Computed values

crystal	space group	system	experiment	theory	result
HgZnZr$_2$Sc$_8$	I4/mmm	+1% [110] uniaxial strain	-	r2SCAN	DOS near E$_F$ (about ±0.4 eV) 1.282 states/eV per atom; strain-induced change in total energy 0.416 meV atom⁻¹; σ (uniaxial, tension positive) 0.653 GPa
ZnMgO$_2$	R3m	-3% [11$\bar{2}$0] uniaxial strain	Mg0.5Zn0.5O (alloy): band gap 4.5 eV (film)	DD-RSH-CAM	calculated bandgap energy 4.95 eV